First-principles data

Calculations on a Ru substitutional on Co in tetragonal ZrCo2Si2 in #139 (substituted fraction x = 1/10) with PBE (remark: doubtful: it includes the strain energy of another functional's geometry) yield a substitutional energy of 0.20 eV.

With r²SCAN, we obtain for monoclinic Al2Ga3InN6 in #6 a lattice parameter along the a axis of 5.566 angstrom, a unit cell dimension b of 3.207 angstrom and a lattice constant c of 7.884 angstrom.

Calculations on rhombohedral Hg2ZnK3Sb3 in #155 with revPBE+D3(BJ) yield a density of electronic states g(E) within roughly 0.4 eV on either side of the Fermi level of 0.057 states/eV per atom and a ΔH_mix relative to KHgSb (P-6m2) and KZnSb (P-6m2) of 2.945 meV/atom.

With MACE-MPA-0 (machine-learned potential), we obtain for orthorhombic Cu4Pt in #71 a G_VRH of 55.25 GPa, a Young's modulus E in the Hill approximation of 148.3 GPa, an isotropic Poisson ratio (VRH) of 0.342, a polycrystalline longitudinal elastic wave velocity vl of 4.442 km/s, a polycrystalline transverse sound velocity of 2.179 km/s and a Debye temperature from elastic constants of 311.3 K.